With r²SCAN, we obtain for Ta2Ge (100) (Pnma) (13.6 Å slab) a density of states within about 0.2 eV of the Fermi level of 0.494 states/eV per atom. Calculations on a nanosheet of ordered VSnS1.5Se2.5 (Cm) (layer count 2) with r2SCAN+D3(BJ) yield a density of states within about 0.2 eV of the Fermi level of 0.285 states/eV per atom, a spin polarisation near the Fermi level of 66.54 % and a largest spin moment on one atom of 1.224 μB. With r2SCAN+SOC, we obtain for the (010) surface of Sn6AsTe3S2 (C2/m) (19.1 Å film) a density of states within about 0.2 eV of the Fermi level of 0.300 states/eV per atom. With WC, we obtain for IrRh2 (001) (I41/amd) (22.8 Å slab) a density of states within about 0.2 eV of the Fermi level of 1.318 states/eV per atom.